DFT results

According to HSE12, Ag2CdSiSSe3 (Cm, no. 8) (biaxial ε_∥ = +2%, (001) plane) has a computed minimum vertical band gap of 1.825 eV, an E_strained − E_unstrained of 3.525 meV atom⁻¹ and a ⟨σ_∥⟩ (tension positive) of 1.117 GPa.

At the N12 level, ordered Sc0.5Al0.5N (P4/mmm, no. 123) shows a lowest q = 0 optical phonon frequency ν_opt (minus sign if imaginary) of 193.1 cm-1.